Calculated properties

Formula	Symmetry	System	Theory	Result
HgC₄N₂H₁₄Cl₄	P2₁/c	-	G0W0@r2SCAN	calculated band gap by G0W0 4.44 eV
BaYCuTe₃(130) surface	Cmcm	-	DFT-r2SCAN	ionization energy 4.22 eV
ZnIn2GeN4	I-42m	neutral N vacancy, N-rich	DFT-r2SCAN	formation energy 1.11 eV
Cd₃Te₂S	P3m1	start: r²SCAN	G0W0@r2SCAN	least direct gap by G0W0 from r2SCAN 1.22 eV; excess of the least direct gap over the band gap by G0W0 from r2SCAN 0.00 eV
SrSmAlO₄	I4mm	-	r2SCAN+rVV10	density 6.50 g/cm³; energy above competing phases -16 meV/atom
Ti₃B₂(301) surface	P4/mbm	-	DFT-r2SCAN	work function 3.71 eV
Y₃Ni₂Al₉(123) surface	Immm	non-spin-polarized	DFT-r2SCAN	work function 4.09 eV
Li2MgGeTe4	I-4	-	HSE06+D3	formation energy -0.68 eV per atom
Ti₄Co₄Ge₇(110) surface	I4/mmm	non-spin-polarized	DFT-r2SCAN	surface energy 1.71 J/m²
MgAl₂SiN₄	I-42m	-	DFT-r2SCAN	bulk modulus 202 GPa
Mg5ZnO6	C2/m	-	DD-r2SCANH with spin-orbit coupling	excess of the least direct gap over the band gap by DD-r2SCANH 0.36 eV
germanium tetrafluoride	I-43m	-	optB86b-vdW	magnetic moment 0.00 μB per atom